tetragonal PbTiO3, +2% (110) biaxial strain
functional: PBE
computed direct band gap: 2.895 eV

Fe3PtB2 [Fmm2]
functional: PET-OMat-S (machine-learned potential)
softest optical mode frequency at q = 0 (negative if unstable): -119.5 cm⁻¹

Fe3CoPdNi [Amm2], ε_[001] = +0.75%, uniaxial
functional: PBEsol
computed Eg: 0.0 eV

beta-Ge3N4, +1.5% (0001) biaxial strain
functional: PBEsol
mean in-plane stress σ∥ (positive = tensile): 5.969 GPa